First-principles data

Crystal, Symmetry, Case, Method, Remark, Result
Ta4SeS, P4mm, -, r²SCAN+rVV10, -, formation enthalpy -0.6 eV per atom
Al2SiTe, I-42d, "gap: HSE06, wavelength: 1550, thickness: 500", "r²SCAN with spin-orbit coupling, by independent particles and with the shift to HSE06's gap", -, polarization-dependent absorption edge shift including spin-orbit effects 0.06 eV; absorption coefficient at 1550 nm with SOC 0 per μm; solar cell efficiency limit η_max at 500 nm absorber thickness including spin-orbit interaction 7.5 %; electronic part of the relative permittivity at the IPA level with spin-orbit effects 9.40
MoV3O6, R3, -, r²SCAN+U+rVV10, -, magnetization M 0.0 Bohr magnetons per atom
V2In2O7, C2/m, -, Boltzmann equation in r²SCAN+U, without scattering by spins, "ratio of maximum to minimum directional lattice thermal conductivity at 300 K from the Boltzmann transport equation with r2SCAN+U 1.08; κ_lat along the lowest-conductivity axis (T = 300 K, BTE, r²SCAN+U) 4.34 W m⁻¹ K⁻¹; r2SCAN+U BTE lattice thermal conductivity κ_lat at 300 K, averaged over x, y and z 4.49 W m⁻¹ K⁻¹; r2SCAN+U direction-averaged lattice thermal conductivity κ_L for 20 nm grains at 300 K 2.35 W m⁻¹ K⁻¹"